First-principles data

MgZn3B (space group No. 191), at 6 GPa
functional: DFT (PBE)
atomic volume: 13.7 Å³ per atom

CoNiSi4 (space group No. 166), +1% uniaxial strain along [1-100]
functional: GFN1-xTB (tight binding)
atomic volume: 14.3 Å³ per atom